First-principles data

formula & symmetry & functional & refractive index (589 nm, 14° from c) & principal refractive index at 589 nm (33° from a) & index of refraction along b at a wavelength of 589 nm \\
\hline
BaAg8S5 & P21/m & r²SCAN shifted to the HSE06 gap & 3.21 & 3.28 & 3.33 \\